DFT results

According to HSE12s, the (11-20) surface of rhombohedral potassium scandium selenide (KScSe2) (R3m) (9.8 Å film) has an E_vac − E_CBM of 2.3 eV.
According to HSE, the (110) surface of tetragonal potassium tantalum nitride (KTaN2) (I-42d) (8.2 Å film) has an E_vac − E_CBM of 2.2 eV.
According to HSE06+D3, a two-dimensional (2D) nanosheet of trigonal palladium vanadium sulfide (Pd3V2S8) (P-3m1) (3 layers) has an E_vac − E_CBM of 5.1 eV.
According to DFT-LDA, monoclinic As3Ga6P2Sb(010) (Cm) (6.0 Å film) has an E_vac − E_CBM of 4.7 eV.
According to HSEsol, tellurium on the iodine site (next to 2 Ca and 1 Sr) in a sheet of strontium calcium iodide (Sr2CaI6) (1 in 18) has an E_vac − E_CBM of 5.0 eV.
At the GGA-PBEsol level, the (110) surface of KNa2P (Fm-3m) (12.7 Å film) shows an E_vac − E_CBM of 2.7 eV.
According to HSE, a thin film exposing the (100) face of barium gallium aluminum telluride (BaGaAlTe4) (about 8 Å thick (on the ordered crystal's own axes)) has an E_vac − E_CBM of 3.5 eV.
At the HSE level, the (110) surface of monoclinic lanthanum yttrium arsenide (LaY4As5) (C2/m) (7.8 Å film) (remark: doubtful: this k-mesh is coarse for a metal) shows an E_vac − E_CBM of 3.4 eV.